DFT results

Within DFT-PBEsol, Fe3AlH (Pm-3m) is found to have a density of states within about 0.2 eV of the Fermi level of 0.717 states/eV per atom, a spin polarisation near the Fermi level of -83.57 %, a shear modulus (Hill average) of 70.39 GPa, a Young's modulus (Hill average) of 189.1 GPa, an elastic constant C11 of 253.7 GPa and an elastic constant C12 of 174.7 GPa. Si4CGe3 (#38) was studied in DFT (LDA), where its density of states within about 0.2 eV of the Fermi level equals 0.100 states/eV per atom. Within DFT-PBEsol, a two-dimensional structure of nickel oxide (NiO) (-2.4% uniaxial strain in its plane, at right angles to a shortest lattice vector) is found to have a density of states within about 0.2 eV of the Fermi level of 0.750 states/eV per atom, a spin polarisation near the Fermi level of -30.04 %, a largest spin moment on one atom of 0.781 μB, an energy relative to the unstrained cell of 8.382 meV/atom and a uniaxial stress, positive in tension of -2.893 N/m. Within DFT-PBEsol, a two-dimensional structure of germanium diselenide (GeSe2) (remark: doubtful) is found to have a density of states within about 0.2 eV of the Fermi level of 0.308 states/eV per atom. Within DFT-PBE, TiFeCoNi (#99) is found to have a density of states within about 0.2 eV of the Fermi level of 0.884 states/eV per atom, a mean Fermi velocity of 1.964 10⁵ m/s, a spin polarisation near the Fermi level of -60.10 % and a largest spin moment on one atom of 2.129 μB. Co3Ni4Fe (#10) was studied in WC, where its density of states within about 0.2 eV of the Fermi level equals 1.132 states/eV per atom, its spin polarisation near the Fermi level equals -70.56 % and its largest spin moment on one atom equals 2.662 μB. Within r2SCAN+rVV10, CoPdNi2Ge4 (#6) (-2.4% biaxial strain in the (001) plane) is found to have a density of states within about 0.2 eV of the Fermi level of 0.306 states/eV per atom. Within DFT-r2SCAN, AgNiAl3 (#160) is found to have a density of states within about 0.2 eV of the Fermi level of 0.464 states/eV per atom.